orthorhombic Sc6Zn5Si [Cmmm, No. 65] was studied in PET-MAD-S 1.6 (machine-learned potential) (remark: without LO-TO splitting), where its highest zone-center phonon equals 294 cm-1.
orthorhombic Ni4V2Ge5 [Ibam, No. 72] (in the unit cell of Ti4V2Ge5) was studied in PBEsol, where its density of states within about 0.4 eV of the Fermi level equals 0.760 states/eV per atom.
Within HSE06, Cs4Ca2Cl4IBr3 [Amm2] (+0.5% uniaxial strain along [010]) is found to have a longest distance from Cl to its first shell of neighbours of 2.738 Å and a mean transverse strain of -0.132 %.
Within r2SCAN, Sr2Ru2CP2 [C2/m] is found to have a density of 5.633 g/cm³, a mean distance to the nearest neighbour of 2.275 Å, a lattice constant a of 11.24 Å, a lattice constant b of 3.988 Å, a lattice constant c of 7.148 Å and a β of the conventional cell of 123.8 °.
Within HSE06+BSE, Sr3PSb [Pmmn] is found to have a median energy of the optical transitions of 3.240 eV.
TiNiSi3 [Cmmm] (on the lattice of ZrNiSi3) was studied in r2SCAN, where its mean distance to the nearest neighbour equals 2.316 Å and its mean distance from the Ti site to its 14 nearest neighbours equals 2.950 Å.
Within r²SCAN+D3(BJ), monoclinic SbP5 [Cm, No. 8] is found to have a shortest distance from Sb to its first shell of neighbours of 2.528 Å and a longest distance from Sb to its first shell of neighbours of 2.933 Å.
Within PBEsol, monoclinic ordered Hg0.6Zn0.4S [Cm, No. 8] is found to have a volume of 23 Å³/atom.
Within LDA, Ge2H12B2N2 [P21/c] (at 2 GPa) is found to have an electron effective mass of 0.58 m_e.
NbVRu3Si2 [R3m] (+3% biaxial strain in the (0001) plane) was studied in MS-PBEl (remark: doubtful: the gap is so narrow that the bands may be crossed or inverted), where its calculated smallest direct gap equals 0.725 eV.
tetragonal TaTcIrIn [P42/mmc, No. 131] was studied in HSE06 (remark: doubtful: it includes the strain energy of another functional's geometry), where its formation energy equals -0.4 eV/atom.
Within r2SCAN, cubic Ru3Ge [Pm-3m, No. 221] is found to have an elastic Debye temperature of 156.3 K.
Within PBEsol, PbSO3 [P21/m] (+1.2% shear strain between [010] and [100]) is found to have an electron effective mass of 0.70 m_e.
Within r2SCAN, tetragonal Ti4CrMoPt2 [P4/mmm, No. 123] (remark: doubtful: the cells may be in different spin or electronic states, so their differences needn't come from the stated change) is found to have a bulk modulus of 195 GPa.
Within r2SCAN, tetragonal Ba4Hf3O10 [I4/mmm, No. 139] (uniaxial strain ∥ [001]: -3%, transverse dimensions constant) (remark: doubtful) is found to have a hole mass (harmonic mean over directions) of 1.499 m_e.
Within r2SCAN, trigonal Sc2CuAl3 [P3m1, No. 156] (in the unit cell of Sc2CuGa3) is found to have an elastic constant C33 of 122.4 GPa, an elastic constant C44 of 88.93 GPa, a Poisson's ratio (Hill average) of 0.225, a longitudinal speed of sound in a polycrystal of 7.178 km/s, a transverse speed of sound in a polycrystal of 4.274 km/s and an elastic Debye temperature of 546.0 K.